{"compound": "ordered Hf2Zr0.5Ti0.5Sn", "space_group": "I4/mmm", "method": "LDA", "remark": "doubtful: it includes the strain energy of another functional's geometry", "enthalpy of formation [eV/atom]": -0.27}
{"compound": "GeSiCSn", "space_group": "R3m", "method": "MS2", "density of states within about 0.2 eV of the Fermi energy [states/eV per atom]": 0.025}
{"compound": "ordered Mg0.5Hg0.5GeAs1.5P0.5", "space_group": "P1", "method": "PBEsol", "frequency of the lowest Γ-point optical mode (negative values denote imaginary frequencies) [cm^-1]": 39.17}
{"compound": "MgAgInAl", "space_group": "Cm", "method": "HSE06", "density of states within about 0.2 eV of the Fermi energy [states/eV per atom]": 0.228, "average band velocity magnitude at E_F [10⁵ m/s]": 11.51}